{"compound": "Cu", "space_group": "Fm-3m", "system": "substitutional-interstitial Ti-H pair (Ti on the Cu site), 108-atom host supercell", "method": "PBEsol on rescaled r2SCAN geometries", "remark": "not checked against measurements; only an order of magnitude, with no vibrational entropy", "log₁₀ K_pair at 100 °C (dilute-limit equilibrium ratio of pair concentration to the product of isolated-solute concentrations, all per host atom)": 2.2, "log₁₀ K_pair at 400 °C (dilute-limit equilibrium ratio of pair concentration to the product of isolated-solute concentrations, all per host atom)": 1.8}
{"compound": "Mo", "space_group": "Im-3m", "system": "N-O interstitial pair, 108-atom host supercell", "method": "PBEsol on rescaled r2SCAN geometries", "remark": "not checked against measurements; the interaction reaches far, so further shells and periodic images may matter; only an order of magnitude, with no vibrational entropy", "log₁₀ K_pair at 100 °C (dilute-limit equilibrium ratio of pair concentration to the product of isolated-solute concentrations, all per host atom)": 7.3, "log₁₀ K_pair at 400 °C (dilute-limit equilibrium ratio of pair concentration to the product of isolated-solute concentrations, all per host atom)": 4.2}
{"compound": "Al", "space_group": "Fm-3m", "system": "substitutional-interstitial Ta-O pair (Ta on the Al site), 108-atom host supercell", "method": "r2SCAN", "remark": "not checked against measurements; the interaction reaches far, so further shells and periodic images may matter; only an order of magnitude, with no vibrational entropy", "log₁₀ K_pair at 100 °C (dilute-limit equilibrium ratio of pair concentration to the product of isolated-solute concentrations, all per host atom)": 2.2, "log₁₀ K_pair at 400 °C (dilute-limit equilibrium ratio of pair concentration to the product of isolated-solute concentrations, all per host atom)": 1.7}
{"compound": "Ir", "space_group": "Fm-3m", "system": "Al-O pair (Al on Ir's site and O off-centre on a vacant Ir site), 108-site supercell", "method": "r2SCAN", "remark": "not checked against measurements; may include binding to the vacancy beside O; only an order of magnitude, with no vibrational entropy", "log₁₀ K_pair at 100 °C (dilute-limit equilibrium ratio of pair concentration to the product of isolated-solute concentrations, all per host atom)": 13.2, "log₁₀ K_pair at 400 °C (dilute-limit equilibrium ratio of pair concentration to the product of isolated-solute concentrations, all per host atom)": 7.5}